M-phase (P21/c) ZrO<sub>2</sub> (001) film with 5 layers of metal ions and vacuum on both sides, bare / r2SCAN+rVV10 (remark: not checked against measurements) / surface stress along the cell's 5.13 Å edge (positive if tensile): 2.79 N/m / surface stress perpendicular to the cell's 5.13 Å edge (positive if tensile): 4.25 N/m / magnitude of the shear surface stress along the cell's 5.13 Å edge: 0.02 N/m